When As3 Gd4 Na1 S2 [R$\bar{3}$m, #166] is calculated with r2SCAN+rVV10, the enthalpy of formation is -1.83 eV atom⁻¹.
We ran r2SCAN on KFeNiP$_{2}$ (potassium iron nickel phosphide) [P4/nmm, #129] and found that its enthalpy of formation is -0.53 eV atom⁻¹.
When Li$_{2}$MgF$_{4}$ (lithium magnesium fluoride) [P4$_{1}$22, #91] is calculated with HSE06, the calculated direct gap E$_{g}$^dir is 10.12 eV.
We ran r2SCANh on CsLuO$_{2}$ (cesium lutetium oxide) [I$\bar{4}$2d, #122] and found that its calculated band gap is 4.39 eV.
When CsNaO (cesium sodium oxide) [P6$_{3}$mc, #186] is calculated with PBE, the enthalpy of formation is -1.00 eV atom⁻¹.
When aluminium thiophosphate [P$\bar{4}$2c, #112] is calculated with HSE06, the calculated band gap is 3.73 eV.
When Li2SrCrO4 [I-42m] is calculated with r2SCAN+U, the max. atomic moment is 1.54 μB, the saturation magnetisation μ_0M_s is 0.00 T and the energy change from FM to the most stable non-FM ordering is -2 meV per magnetic atom.
We ran r2SCAN+U on Sr2FeInO5 [Ima2] and found that its total magnetic moment per atom is 0.00 μB/atom.
When As3 Ga5 Te3 [P31m, #157] is calculated with PBE, the total magnetic moment per atom is 0.00 μB/atom.
We ran r2SCAN+rVV10 on thoreaulite (SnTa$_{2}$O$_{6}$) and found that its calculated direct gap E$_{g}$^dir is 2.42 eV.
We ran r2SCAN+U on O9 P2 Si1 V1 [P4/ncc, #130] (remark: the magnetic order is undecided) and found that its total magnetic moment per atom is 0.00 μB/atom.
We ran r2SCAN on potassium scandium tetrafluoride [Cmcm, #63] and found that its density is 2.63 g cm⁻³, its ΔE vs. competing phases is 4 meV/atom and its cohesive energy per atom is 5.29 eV atom⁻¹.